* Y3AsTe3 [I4132]: HSE06 hybrid DFT calculated electronic band gap 0.53 eV
* SrY₃Si₈CN₁₃ [P3, #143]: r²SCAN+U ΔSCF, scaled to measurement estimated position of the lowest-energy 4f–5d absorption of trivalent cerium 2.25 eV
* BaMg(PO₄)F [P2₁/c, #14], (10-2) slab: r2SCAN meta-GGA (remark: about 1.0 eV less on a face of like energy) VBM depth below vacuum (semi-local functional) 6.97 eV, EA (semi-local DFT) 1.26 eV
* LuCo₄B₄ [P4₂/n, #86]: r2SCAN meta-GGA calculated electronic band gap 0.00 eV